Calculated properties

## SrO-ended tetragonal SrTiO$_3$(001) after HCl adsorption at 2.5 per nm² on the bare surface, 1.21 nm² slab cell
r2SCAN+rVV10 results
remark: from a provisional projection
mean ICOHP of the intact back bonds to Sr, Ti before the modification (surface O bonded to 1 H of the added atoms): -2.29 eV
mean ICOHP of the intact back bonds to Sr, Ti after the modification (surface O bonded to 1 H of the added atoms): -1.29 eV